DFT results

zinc blende SiGe in No. 216, V_{Si}, an ordered alloy, charge -2, spin 1, about C3v symmetry, nucleus: Ge with 4 Si at 2.40 to 2.42 Å, 4.12 Å from the atom with the most spin, mean of 6 alike
functional: DD-PBE0 on HSE06 geometries
remark: the ground state is unsure; the isotropic part lacks core polarization
⁷³Ge isotropic HF parameter a: -4.25 MHz
b(⁷³Ge) (hyperfine tensor with A∥ = a + 2b): -0.89 MHz

gallium nitride, Ge_{N}, charge 0, spin 1/2, about C1 symmetry, nucleus: Ge with 4 Ga at 2.24 to 2.33 Å, part of the defect and with the most spin
functional: r2SCAN on HSE06 geometries
remark: the isotropic part lacks core polarization
⁷³Ge isotropic HF parameter a: 8.68 MHz
b(⁷³Ge) (hyperfine tensor with A∥ = a + 2b): -26.6 MHz

alpha-quartz silica, Oᵢ-Ge_{Si} associate, charge +1, spin 1/2, about C1 symmetry, nucleus: Ge with 4 O at 1.69 to 1.93 Å, part of the defect, 1.93 Å from the atom with the most spin
functional: r2SCAN on HSE06 geometries
remark: the isotropic part lacks core polarization
⁷³Ge isotropic HF parameter a: 4.02 MHz
b(⁷³Ge) (hyperfine tensor with A∥ = a + 2b): -0.14 MHz

hexagonal germanium dioxide, V_{Ge}, charge -3, spin 1/2, about C1 symmetry, nucleus: Ge with 4 O at 1.73 to 1.77 Å, 1.77 Å from the atom with the most spin
functional: HSE06
remark: this charge is never the stable one; the isotropic part lacks core polarization
⁷³Ge isotropic HF parameter a: 27.3 MHz
b(⁷³Ge) (hyperfine tensor with A∥ = a + 2b): 0.50 MHz